DFT results

formula	symmetry	theory	remark	energy of mixing from CaAs2 and CaP2 in the P21/m structure [meV/atom]
ordered CaAs₀.₂₅P₁.₇₅	Cm	r2SCAN	doubtful: the cell and its end members may not have kept one structure	1.453